Calculated properties

formula & symmetry & method & result \\
\hline
Na2CdSnSe2S2 & C2, No. 5 & r²SCAN+rVV10 & cadmium 4d occupation number per atom 10; barycentre of the filled part of the Cd 4d band referenced to the valence band edge Ev -7.63 eV; tin 5s occupation number per atom 1.2; barycentre of the filled part of the Sn 5s band referenced to the valence band edge Ev -7.86 eV; tin 5p occupation number per atom 2.0; selenium 4p occupation number per atom 4.9 \\
K2LiLuAs2 & Ibam, No. 72 & r²SCAN+rVV10 & potassium 3p occupation number per atom 6.0; barycentre of the filled part of the K 3p band referenced to the valence band edge Ev -14.53 eV; lutetium 5d occupation number per atom 2.0; lutetium 4f occupation number per atom 14; barycentre of the filled part of the Lu 4f band referenced to the valence band edge Ev -4.34 eV; arsenic 4s occupation number per atom 1.6 \\
SmRhSn & P-62m, No. 189 & r²SCAN & tin 5p occupation number per atom 2.7; Sn 5p-band center vs. EF (occupied states) -2.67 eV \\
Ni5CuGa6 & Cmmm, No. 65 & r²SCAN & gallium 4p occupation number per atom 2.4; Ga 4p-band center vs. EF (occupied states) -4.81 eV \\